First-principles data

[hybrid DFT (HSE06)] ScZn2 [P6/mmm]: DOS near E_F (about ±0.2 eV) = 0.507 states/eV per atom, Fermi-surface average of v_F = 6.077 10⁵ m/s
[rVV10] MnGeO3 [Pmma] (remark: not the ground state): DOS near E_F (about ±0.2 eV) = 0.186 states/eV per atom, spin polarization near the Fermi level = 24.52 %, polycrystalline shear modulus in the Voigt-Reuss-Hill approximation = 31.98 GPa, aggregate Young's modulus Y (VRH) = 83.54 GPa, maximum atom-resolved spin moment = 3.982 μ_B, ν_H = 0.306; vs expt.: MnGeO3 (orthopyroxene (enstatite type), Pbca): ordered moment = 4.37 μB (for Mn, 1.1 K, first Mn sublattice, neutron diffraction)